At the rVV10 level, TiMoSeTe3 (C2/m) shows a formation energy of -0.43 eV per atom.
According to PET-OMat-S (machine-learned potential), Pt4S3Se5 (Pm) (remark: doubtful: it includes the strain energy of another functional's geometry) has a formation energy of -0.36 eV per atom.
At the SevenNet-l3i5 (machine-learned potential) level, Ta₆Al₇ (R-3m) shows a formation energy of -0.27 eV per atom.
According to PET-OMat-S (machine-learned potential), Hf₂ZrCrN₄ (Pmmm) has a formation energy of -1.44 eV per atom.
At the TM level, Y₃Sc₂InN₆ (C2/m) (remark: doubtful: it includes the strain energy of another functional's geometry) shows a formation energy of -1.52 eV per atom.
According to HSE, Y₂PtAs₂ (P6₃mc) (remark: doubtful: it includes the strain energy of another functional's geometry) has a formation energy of -1.57 eV per atom.
According to r²SCAN+rVV10, a 2D form of WMoS₂Te₂ (Pm) (1L) has a formation energy of -0.53 eV per atom.
At the GGA-PBEsol level, KNaTc2Cl12 (R-3m) shows a formation energy of -0.92 eV per atom.
At the HSE level, RuCoGaGe (F-43m) (remark: doubtful: it includes the strain energy of another functional's geometry) shows a formation energy of -0.18 eV per atom.
At the HSE level, Ag₂Te₂Se (C2/m) (remark: doubtful: it includes the strain energy of another functional's geometry) shows a formation energy of 0.05 eV per atom.
At the SevenNet-l3i5 (machine-learned potential) level, HfZr₂TiS₈ (C222) shows a formation energy of -1.35 eV per atom.
At the r²SCAN+SOC level, Hf₃NbAl₂C₂ (P3m1) (remark: doubtful: it includes the strain energy of another functional's geometry) shows a formation energy of -0.76 eV per atom.